Computed values

PdZrWSe6, As substituting for Se (site 4 of 6) in a sheet, 1 in 18 by DFT-r2SCAN (remark: doubtful) → workfunction 5.43 eV
hafnium tantalum tin selenide (HfTa2SnSe8) (No. 10), 2D sheet, 1L nanosheet by DFT (LDA) → workfunction 5.47 eV
intermetallic YZr3 (No. 194), (0001) face, 5.2 Å slab by vdW-DF2 → workfunction 2.84 eV
intermetallic Co8Al (No. 139), (110) face, 10.5 Å slab by DFT-HSE06 → workfunction 4.12 eV
ordered Hf0.5Zr0.5S1.25Te0.75, P on the S site (site 3 of 5) in a sheet, substituted fraction x = 1/15 by DFT-PBEsol (remark: doubtful) → workfunction 5.31 eV
titanium diselenide, P on the Se site in a sheet, substituted fraction x = 1/24 by BEEF-vdW → workfunction 5.85 eV
tetragonal Heusler Rh2CoSb, (100) face, 5.9 Å slab by DFT-r2SCAN → workfunction 4.52 eV
indium gold antimonide (InAu2Sb) (No. 187), (11-20) face, 4.3 Å slab by DFT-PBEsol → workfunction 4.35 eV
ordered Ca3Ga0.5Al0.5, (100) slab, film thickness ca. 13 Å, Miller indices {110} referred to the underlying tetragonal lattice by DFT-HSE06 (remark: doubtful: this k-mesh is coarse for a metal) → workfunction 2.98 eV
intermetallic LaRhAgGa2 (No. 129), (100) face, 6.5 Å slab by r2SCAN+D3(BJ)-ATM+SOC → workfunction 3.68 eV
intermetallic MgNbOsGa (No. 216), (110) face, 19.9 Å slab by MS1 → workfunction 4.19 eV
TiCo6Al5 (Cmmm), (010) surface, 12.0 Å film by SOGGA → workfunction 4.92 eV
Ti2GaC MAX phase, (10-10) face, 13.2 Å slab by HSEsol → workfunction 3.78 eV
scandium cobalt tin germanide (ScCo4Sn2Ge4) (No. 121), (001) face, 4.1 Å slab by r2SCAN+rVV10 → workfunction 5.02 eV
TiV3C2P2 (No. 156), (11-20) face, 6.1 Å slab by DFT (LDA) → workfunction 4.75 eV
TaNb2W2Si10 (Fmmm), (010) surface, 8.0 Å film by DFT-r2SCAN → workfunction 4.34 eV